DFT results

With r2SCAN, we obtain for a sulfur vacancy neighboring a sulfur vacancy (V<sub>S</sub>–V<sub>S</sub>) in zinc-blende ZnS [F-43m] (charge 0, atom: Zn with 2 S at 2.41 to 2.47 Å and 2 Zn at 2.64 to 2.86 Å, part of the defect) a Bader charge of Zn (ground state) of 0.38 e and a change in the Bader charge of Zn (from the perfect crystal) of -0.56 e.